Computed values

With PBEsol (partly with r²SCAN force constants) + T-matrix, we obtain for a Mn(Si) center in 4H-SiC (P63mc) (4H polytype, quasi-cubic (k) Si site, charge +1, 2 unpaired electrons) (remark: not checked against measurements; the defect's scattering is probably a little low; a weak resonance can come from the cell's size; leaves out scattering by the defect's spin or reorientation; from a small supercell, whose images affect the defect strongly) a resonance frequency for phonon scattering of 6.2 THz.